Computed values

Crystal	Method	Remark	Step-down hop rate per path at 25 °C [s⁻¹]	Step-down hop rate per path at 100 °C [s⁻¹]	Step-down hop rate per path at 250 °C [s⁻¹]	Step-down hop rate per path at 400 °C [s⁻¹]
Ru monomer at a triangular-microfacet B step of Ru(0001) with every third edge atom replaced by Al	transition-state theory on RPBE with PBEsol's prefactor	the same calculation in r2SCAN+rVV10 missed its lab check on barriers; functionals disagree on its spin; the added element's arrangement is assumed	5.0	1100	540000	1.7e+07